{"compound": "GaPSe₄", "space_group": "P2₁/c", "method": "r2SCAN and r2SCAN+rVV10", "ε(0)": 7.7}
{"compound": "Cd₂ZnSe₃", "space_group": "Imm2", "system": "T = 300 K", "method": "r2SCAN+rVV10", "50% thermal conductivity accumulation frequency at 100 nm grain size [cm-1]": 38, "90% thermal conductivity accumulation frequency at 100 nm grain size [cm-1]": 99}
{"compound": "Sr₆CaSn(BO₃)₆", "space_group": "R3̄", "method": "r2SCAN", "frequency of the most intense IR-active phonon [cm-1]": 1176, "infrared intensity IIR of the strongest IR-active phonon [km/mol]": 6398, "IR intensity summed over all modes [km/mol]": 22700, "highest polar longitudinal optical phonon frequency [cm-1]": 1373}
{"compound": "Sr₆ScGa(BO₃)₆", "space_group": "R3̄", "method": "r2SCAN", "gravimetric heat capacity at constant volume (298 K) [J/g·K]": 0.541}